{"formula": "hexagonal Ba₃Mn₂ScO₉ (barium manganese scandium oxide)", "sg": "P6₃/mmc", "case": "at a temperature of 600 K", "xc": "r2SCAN+U", "κL [W/m-K]": 2.1, "phonon thermal conductivity of the isotopically pure crystal [W/m-K]": 2.1, "κL at 100 nm grain size [W/m-K]": 1.7, "lattice thermal diffusivity (D_lat) [mm²/s]": 0.70, "volumetric heat capacity at constant volume [MJ/(m³ K)]": 2.95, "heat-capacity-weighted anharmonic phonon linewidth as a percentage of frequency": 4.7}
{"formula": "tetragonal Ag₂ZnSiTe₄", "sg": "I4̄", "xc": "r2SCAN+rVV10", "root mean square atomic displacement (Ag, ∥ c, 298 K) [Å]": 0.174, "Ag RMS displacement ⊥ c at 298 K [Å]": 0.175, "root mean square atomic displacement (Zn, ∥ c, 298 K) [Å]": 0.139, "Zn RMS displacement ⊥ c at 298 K [Å]": 0.142, "root mean square atomic displacement (Si, ∥ c, 298 K) [Å]": 0.109, "Si RMS displacement ⊥ c at 298 K [Å]": 0.111}